{"compound": "SnF3", "space_group": "C2/c", "system": "Cl substituting for F (site 1 of 3), 1 in 36", "method": "PBEsol", "average distance from the impurity site to the 2 nearest atoms [Å]": 2.699, "ΔV/V (per-atom volumes) [%]": 12.18}
{"compound": "SiO₂", "space_group": "C2/c, No. 15", "system": "Br_O defect (site 1 of 3), 8.33% Br", "method": "HSE06", "average distance from the impurity site to the 2 nearest atoms [Å]": 2.559, "ΔV/V (per-atom volumes) [%]": 11.85}
{"compound": "cubic perovskite KTaO₃", "system": "S_O defect, 1 in 24", "method": "r²SCAN", "average distance from the impurity site to the 2 nearest atoms [Å]": 2.339, "ΔV/V (per-atom volumes) [%]": 5.789}
{"compound": "Ba3Ta4O12", "space_group": "Im-3m", "system": "S substituting for O, 8.33% S", "method": "r²SCAN", "average distance from the impurity site to the 2 nearest atoms [Å]": 2.367, "ΔV/V (per-atom volumes) [%]": 5.265}